First-principles data

[r2SCAN] VPu2Tl3S6 (C2/m): formation energy per atom = -1.31 eV atom⁻¹
[r2SCAN] Ni15Fe4As (P4/mmm): plasma frequency = 4.34 eV, √⟨v_F²⟩ = 3.54 ×10⁵ m/s, electrical resistivity times electron MFP = 13.1 ×10⁻¹⁶ Ω m², min. plasma freq. = 3.50 eV, maximum plasma frequency = 4.71 eV, product of resistivity and electron mean free path along the most favourable axis = 11.0 ×10⁻¹⁶ Ω m²